{"compound": "α-Sn", "space_group": "Fd-3m", "method": "PBEsol+SOC", "density of states within about 0.2 eV of the Fermi level [states/eV per atom]": 0.072}
{"compound": "GeSn5", "space_group": "P3m1", "system": "ε_[0001] = -4.5%, uniaxial", "method": "DFT-LDA", "density of states within about 0.2 eV of the Fermi level [states/eV per atom]": 0.112}
{"compound": "ScAl3C3", "space_group": "P63/mmc", "method": "BLYP", "remark": "without LO-TO splitting", "top optical phonon [cm⁻¹]": 760}
{"compound": "WTiO4", "space_group": "Cmmm", "method": "GGA-PBEsol", "longest distance from Ti to its first shell of neighbours [Å]": 1.995}